Simulation summary

Formula & Space group & System & Functional & Calculated E_gap [eV] \\
\hline
CaPdAu & Imma & - & HISS & 0.00 \\
tetragonal RbCsH₂Cl₄ & I422 & pressurized to 0.5 GPa & DD-PBE0 & 8.60 \\
Cr4Sn & I4/m & - & DFT-HSE06 & 0.00 \\
orthorhombic Zn₂HgCdS₄ & Ama2 & - & DFT (LDA) & 0.81 \\
orthorhombic Ru₂VTi₃Si₄ & Amm2 & under uniaxial strain of +3% in the [010] direction, other dimensions fixed & DFT-PBEsol & 0.00 \\
rhombohedral Al₆N₅As & R3 & - & DFT (LDA) & 2.16 \\
MgTiF6 & P-31c & - & DFT-r2SCAN & 5.33 \\
orthorhombic AlIn₃YN₅ & Imm2 & - & mBJ & 1.40 \\